DFT results

With GGA-PBE, we obtain for rhombohedral ordered LiTa0.5Nb0.5O3 (R3, no. 146) (+1.5% (0001) biaxial strain) a strain component in the direction normal to (0001) of -0.813 %.
Calculations on trigonal Ti3Nb3Al2C4 (P-3m1, no. 164) (-3% (10-10) biaxial strain) with GGA-PBE yield a density of electronic states g(E) within roughly 0.4 eV on either side of the Fermi level of 0.316 states/eV per atom, an energy relative to the unstrained structure of 32.07 meV atom⁻¹ and an average of the two in-plane principal stresses (tension taken as positive) of -13.18 GPa.